Simulation summary

Within GGA-PBEsol, orthorhombic Zn₃Cd₂MgTe₆ (space group Pmm2) is found to have a cell volume per atom of 30.8 Å^3/atom. tetragonal Rb₂TeO₄ (space group I4/mmm) was studied in GGA-PBEsol, where its elastic stiffness constant C13 equals 22.09 GPa, its elastic stiffness constant C33 equals 73.20 GPa, its elastic stiffness constant C44 equals 15.81 GPa, its νH equals 0.248, its longitudinal wave velocity of the polycrystalline aggregate equals 4.468 km s⁻¹ and its isotropic aggregate VS equals 2.585 km s⁻¹.